V2Ru3Ir3 (space group P-6m2) was studied in r2SCAN (remark: metallic, and in good metals electrons carry most of the heat), where its K/μ equals 1.87, its longitudinal sound velocity equals 6.09 km s⁻¹, its transverse speed of sound equals 3.40 km s⁻¹, its average speed of sound equals 3.79 km s⁻¹, its θ_Debye equals 472 K and its lower limit of lattice thermal conductivity equals 1.3 W/m-K.